With DFT (r2SCAN), we obtain for Pd5PbTe2 (I4/mmm, No. 139) a formation energy from the elements of -0.35 eV atom⁻¹.
Calculations on LiSc2SbO6 (P21/c, No. 14) with DFT (r2SCAN) yield a mean atomic volume of 11.1 Å^3/atom.
With r2SCAN+rVV10, we obtain for Pm2Ac3AsS3 (P3m1, No. 156) (element: F) a magnitude of the volume change per added F atom of 1.8 Å³.
With r2SCAN+rVV10, we obtain for SrZrSiO5 (C2/c, No. 15) a bulk modulus K of 121 GPa.
With DFT (r2SCAN), we obtain for wurtzite LaN (P63mc, No. 186) a calculated band gap of 1.43 eV.
With hybrid DFT (HSE06), we obtain for Na9Sm6NbO16 (P2/m, No. 10) (remark: 4f levels left out) a calculated band gap of 5.32 eV.
Calculations on Na4RhH5 (I4, No. 79) with hybrid DFT (HSE06) yield a calculated band gap of 0.00 eV.
With hybrid DFT (HSE06), we obtain for Li2AuP (Pnma, No. 62) a magnetic moment per atom of 0.00 Bohr magnetons per atom.